## Mg4Sc5Ni [P4/mmm]
SevenNet-0 (machine-learned potential) results
remark: doubtful: it relaxed to a cell whose proportions differ from the given one's by over 8%
Voigt–Reuss–Hill shear modulus: 11.20 GPa
polycrystalline Young's modulus (Hill): 31.44 GPa
second-order elastic constant C11: 81.90 GPa
second-order elastic constant C12: 51.28 GPa
second-order elastic constant C13: 55.34 GPa
second-order elastic constant C33: 51.43 GPa

## V5O12 [P1]
DFT-HSE06 results
lattice constant a: 4.898 Å
unit-cell edge length b: 5.281 Å
unit-cell parameter c: 7.354 Å

## MgY2HfO6 [P21/c], (010) face, 11.3 Å thick film
DFT-PBEsol results
ionisation energy: 5.91 eV

## NiHfP2 [P4/nmm], Al atom occupying a Ni lattice site, substitution level 1/8
DFT-r2SCAN results
N(E) within ~0.4 eV of E_F: 0.297 states/eV per atom

## InCdTiCl6 [P312], (11-20) face, 13.2 Å thick film
DFT-HSE06 results
ionisation energy: 6.67 eV

## Cs2CdAsH [P21/m], (010) face, 6.7 Å thick film
DFT-r2SCAN results
surface energy: 0.32 J m⁻²

## Pt2AgGa2 [P4/mbm], (100) surface, 7.4 Å film
DFT-PBEsol results
surface energy: 1.58 J m⁻²

## Zr5TiNbBi [Amm2]
DFT-PBEsol results
N(E) within ~0.4 eV of E_F: 1.151 states/eV per atom
Voigt–Reuss–Hill shear modulus: 30.13 GPa
polycrystalline Young's modulus (Hill): 82.47 GPa
frequency of the highest optical mode at Γ in the computed cell: 211.1 cm⁻¹
isotropic Poisson ratio (VRH): 0.369
isotropic aggregate V_P: 4.269 km/s

## FeNi5Ga2 [I4/mmm], (100) face, 3.7 Å thick film
DFT-r2SCAN results
maximum atom-resolved spin moment: 3.321 μB

## Cd3Zn4O7 [Cm], Fe atom occupying a Zn lattice site (site 1 of 4), substitution level 1/12
DFT-r2SCAN results
remark: doubtful: the moment doesn't fit the electron count, so bands are partly filled on this k-mesh
theoretical energy separation between the highest filled and lowest empty states: 0.000 eV

## NaLi2AcP2 [P-3m1], neutral Li antisite on the Na site, 54-atom supercell, referenced to the pure elements
rev-vdW-DF2 results
remark: doubtful: it includes the strain energy of another functional's geometry
defect formation energy: -0.34 eV

## TiNbCo4 [C2/m], neutral N interstitial, 36-atom supercell, referenced to the pure elements
SOGGA results
remark: doubtful: it includes the strain energy of another functional's geometry
defect formation energy: -0.70 eV

## Ti4InGeC2 [P-6m2], neutral Ti vacancy (site 1 of 2), 32-site supercell
vdW-DF-C09 results
remark: doubtful: the average over energy may be far from the value at the Fermi level itself, and can even change the other way
N(E) within ~0.4 eV of E_F: 0.416 states/eV per atom

## BaLaZn4 [P6/mmm], Ca atom occupying a Ba lattice site, dopant: Ca, 25%
DFT-r2SCAN results
lattice constant a: 4.684 Å
unit-cell parameter c: 7.777 Å
average bond length at the dopant site (14 nearest neighbors): 3.556 Å
lattice volume change on a per-atom basis: -3.188 %

## Pb8S5Se3 [P2/m], Br substituting for Se (site 1 of 2), 1 in 6
DFT-HSE06 results
remark: doubtful: it includes the strain energy of another functional's geometry
substitutional energy: 0.35 eV

## Ni3CuAl2 [P4/mmm], (110) face, 4.1 Å thick film
DFT-PBEsol results
surface energy: 1.85 J m⁻²

## Ru2IrRhCo [C2/c]
PBEsol+DMFT results
long-time d-shell moment in the paramagnet (maximum over sites): 0.484 μB
maximum instantaneous local moment of a d shell: 1.581 μB
ratio of the quasiparticle effective mass to the band mass: 1.392

## Ru6RhAl7 [P4/mmm], Mn atom occupying a Ru lattice site (site 3 of 3), dopant: Mn, 16.7%
DFT-PBEsol results
lattice constant a: 2.969 Å
unit-cell parameter c: 20.84 Å
average bond length at the dopant site (8 nearest neighbors): 2.591 Å
lattice volume change on a per-atom basis: -0.376 %

## CeH2P2O6, 2D form
DFT-HSE06 results
theoretical largest spacing between adjacent energy levels near the Fermi level: 3.456 eV
theoretical energy separation between the highest filled and lowest empty states: 3.456 eV

## B20 iron monosilicide, Ni atom occupying a Fe lattice site, substitution level 1/16
DFT-PBEsol results
theoretical energy separation between the highest filled and lowest empty states: 0.000 eV

## Ni8ZnSi2 [Immm], (001) face, 5.3 Å thick film
DFT (LDA) results
magnetic moment per atom: 0.17 μ_B/atom

## PtAgCu2 [P4/mmm], (110) surface, 3.9 Å film
DFT-PBEsol results
remark: doubtful
work function: 5.15 eV

## Rb2LiAsO4 [P21], Cs substituting for Rb (7-fold site), 1 in 8
DFT-HSE06 results
theoretical largest spacing between adjacent energy levels near the Fermi level: 5.614 eV
theoretical energy separation between the highest filled and lowest empty states: 5.614 eV

## Nb2AsP [C2], C substituting for P (site 2 of 2), 1 in 9
SG4 results
theoretical energy separation between the highest filled and lowest empty states: 0.000 eV

## Fe7Co2 [P-3m1], (10-10) face, 3.4 Å thick film
DFT-HSE06 results
N(E) within ~0.2 eV of E_F: 0.298 states/eV per atom
spin polarization P close to the Fermi level: -8.06 %
maximum atom-resolved spin moment: 3.237 μB

## BaHfS3 (barium hafnium sulfide) [Cmcm]
DFT-PBEsol results
Voigt–Reuss–Hill shear modulus: 23.82 GPa
polycrystalline Young's modulus (Hill): 62.97 GPa
isotropic Poisson ratio (VRH): 0.322
isotropic aggregate V_P: 4.102 km/s
isotropic aggregate V_S: 2.104 km/s

## RuSn8 [P-62m]
DFT-PBEsol results
N(E) within ~0.4 eV of E_F: 0.552 states/eV per atom

## CaMgIn [P31m], neutral Mg antisite on the Ca site, 27-atom supercell, referenced to the pure elements
DFT-r2SCAN results
defect formation energy: 0.98 eV

## Ti4NiGaN2 [P-6m2]
PET-OMat-S (machine-learned potential) results
compression modulus: 161 GPa

## In3As2Sb [P63mc]
DFT-r2SCAN results
lattice constant a: 4.414 Å
unit-cell parameter c: 21.84 Å

## Pt2Sn3 [P63/mmc], Pb substituting for Pt, 6.25% Pb
DFT-r2SCAN results
lattice constant a: 4.426 Å
unit-cell parameter c: 13.09 Å
average bond length at the dopant site (8 nearest neighbors): 3.027 Å
lattice volume change on a per-atom basis: 2.847 %

## Ta6InSn [Pm-3]
DFT-r2SCAN results
V/N: 18.6 Å^3/atom